{"compound": "clean (110) surface of molybdenum", "system": "reaction Mo(PhEt)2 → C16H19Mo* + H* (by C-H scission; Mo(PhEt)2 = bis(ethylbenzene)molybdenum) at a full inhibitor layer of acetic acid (bound by AcOH → C2H3O* + O* + ½ H2; 3.9 per nm²), supercell area of 1.54 nm²", "method": "r²SCAN+rVV10", "Bader charge of the reacting Mo atom at the transition state [e]": 0.21, "Bader charge of the reacting C atom at the transition state [e]": -0.38, "Bader charge of the reacting H atom at the transition state [e]": -0.27}